Computed values

formula	symmetry	method	remark	semilocal Eg(surface)/Eg(bulk) [%]
B3 AlP	-	derived from a search for surface states (r2SCAN)	-	79
LaCO	C2/m	derived from a search for surface states (r2SCAN)	may differ on a face or cut of like energy	95